First-principles data

crystal; space group; functional; computed energy gap [eV]
ZrSe2Cl2; C2/m; r2SCAN+D3(BJ); 1.1
PbHg2ZnS4; Pmm2; r2SCAN; 0.8